DFT results

Within DFT-r2SCAN, Si substituting for Al at the metastable form of the coincidence interface of RuAl(110) with O-terminated α-quartz SiO2(0001) (solute coverage 1 atom per 1.26 nm², 10:6 coincidence cell, 0° rotation, SiO2 strained 1.1% and -1%) (remark: not checked against measurements; an idealized interface, with no sites tried inside the SiO2; the partner has distorted; the clean interface may be only metastable; may not be fully relaxed; the host has moments that may be an artifact; the interface was relaxed in a higher electronic state; the conductor would break within itself first; the fracture surfaces are metastable; the bare oxygen-rich face may have a lower form) is found to have an E_seg,FS (substitutional site in bulk RuAl, solute on the RuAl fracture surface, negative if favourable) of -0.09 eV.

the gas-phase oxidative addition CuCp + NH3 → CuH(NH2)Cp was studied in CCSD(T)//ωB97X-D3(BJ) (remark: the same calculation in ωB97M-V missed its lab check on transition metals' reaction enthalpies; a large T1 diagnostic; a species has a lower, rearranged form; a species is a high-lying triplet, not what would really form), where its ΔH of reaction at 298 K equals 185.6 kJ/mol.